DFT results

* monoclinic HfSn$_2$SiO$_8$ in C2/m, No. 12, Ge$_{\mathrm{Sn}}$ defect, 1/6 substitution: GGA-PBE ΔE$_{sub}$ 0.1 eV
* beta-MoGe$_2$ in I4/mmm, No. 139, Re$_{\mathrm{Mo}}$ defect, 1/9 substitution: GGA-PBE ΔE$_{sub}$ 0.7 eV
* orthorhombic ordered W$_{0.5}$Mo$_{0.5}$S$_{0.5}$Se$_{1.5}$ in Pmn2$_1$, No. 31, Fe$_{\mathrm{Mo}}$ defect, 1/4 substitution: r²SCAN+rVV10 (remark: doubtful: it includes the strain energy of another functional's geometry) ΔE$_{sub}$ 2.7 eV
* cubic Pd$_2$Si in Fm$\bar{3}$m, No. 225, Cu$_{\mathrm{Pd}}$ defect, 1/16 substitution: GGA-PBEsol ΔE$_{sub}$ 1.2 eV
* monoclinic ZnS in Cm, No. 8, Li$_{\mathrm{Zn}}$ defect (site 5 of 5), 1/15 substitution: MACE-MPA-0 (machine-learned potential) ΔE$_{sub}$ 0.1 eV
* tetragonal IrO$_2$ in P4$_2$/mnm, No. 136, N$_{\mathrm{O}}$ defect, 1/16 substitution: GGA-PBE ΔE$_{sub}$ 1.6 eV
* tetragonal CoAl$_6$ in I4/mmm, No. 139, Au$_{\mathrm{Co}}$ defect, 1/5 substitution: GGA-PBEsol ΔE$_{sub}$ 0.9 eV
* trigonal ZrWC in P3m1, No. 156, Y$_{\mathrm{Zr}}$ defect, 1/9 substitution: GGA-PBE ΔE$_{sub}$ 1.4 eV
* CuZn2AlSe4 in I-42m, Pb substituting for Al, 1 in 4: GGA-PBE ΔE$_{sub}$ 2.1 eV
* B2 ScAl in Pm-3m, W substituting for Sc, 1 in 16: AM05 (remark: doubtful: it includes the strain energy of another functional's geometry) ΔE$_{sub}$ 1.9 eV
* Mo6PtAl in Pm-3, Ga substituting for Pt, 1 in 4: PET-OMAD-S (machine-learned potential) ΔE$_{sub}$ 0.2 eV
* defect chalcopyrite CdAl2Se4 in I-4, Ag substituting for Cd, 1 in 5: PET-OMat-S (machine-learned potential) ΔE$_{sub}$ 1.2 eV
* trigonal RbAu$_3$Se$_2$ in P$\bar{3}$m1, No. 164, Sb$_{\mathrm{Se}}$ defect, 1/12 substitution: MACE-MPA-0 (machine-learned potential) ΔE$_{sub}$ 1.0 eV
* rhombohedral ordered Hf$_{0.5}$Zr$_{0.5}$W$_{0.5}$Mo$_{1.5}$ in R3m, No. 160, Re$_{\mathrm{Mo}}$ defect, 1/12 substitution: RPBE (remark: doubtful: it includes the strain energy of another functional's geometry) ΔE$_{sub}$ -0.5 eV
* hexagonal TaMoS$_4$ in P$\bar{6}$m2, No. 187, W$_{\mathrm{Mo}}$ defect, +1% (0001) epitaxial strain, dopant fraction 1/4: LDA (remark: doubtful: it includes the strain energy of another functional's geometry) ΔE$_{sub}$ 0.2 eV
* ordered Sb$_2$Se$_{1.5}$Te$_{1.5}$, P$_{\mathrm{Se}}$ defect (site 3 of 3) in a sheet, 1/6 substitution: LDA (remark: doubtful) ΔE$_{sub}$ 1.4 eV
* rhombohedral HfOs in R$\bar{3}$m, No. 166, Nb$_{\mathrm{Hf}}$ defect, +2% (111) epitaxial strain, dopant fraction 1/16: GGA-PBE ΔE$_{sub}$ 1.1 eV
* tetragonal ordered CdTe$_{0.5}$Se$_{0.5}$ in P$\bar{4}$m2, No. 115, Ga$_{\mathrm{Cd}}$ defect, 1/16 substitution: PET-OMat-S (machine-learned potential) ΔE$_{sub}$ 0.5 eV
* trigonal ordered Ga$_{0.5}$Al$_{0.5}$P in P3m1, No. 156, Mg$_{\mathrm{Al}}$ defect (site 2 of 3), 1/9 substitution: MACE-MPA-0 (machine-learned potential) ΔE$_{sub}$ 0.4 eV
* GeSb2S4 in R3m, Li substituting for Ge, 1 in 4: rev-vdW-DF2 ΔE$_{sub}$ -1.3 eV
* HgSiN2 in R3m, Ga substituting for Si, 1 in 7: PBE+D3 (remark: doubtful: it includes the strain energy of another functional's geometry) ΔE$_{sub}$ 0.4 eV
* Al3PSb2 in Cm, As substituting for P, 1 in 5: PET-MAD-S 1.6 (machine-learned potential) ΔE$_{sub}$ 0.1 eV
* MgSiO3 in C2/m, F substituting for O (site 2 of 3), 1 in 18: revPBE (remark: doubtful: it includes the strain energy of another functional's geometry) ΔE$_{sub}$ 2.2 eV
* trigonal Mo$_3$CrS$_4$Se$_4$ in P3m1, No. 156, Ta$_{\mathrm{Mo}}$ defect (next to 6 S), 1/9 substitution: PET-OMat-S (machine-learned potential) (remark: doubtful: it includes the strain energy of another functional's geometry) ΔE$_{sub}$ -0.6 eV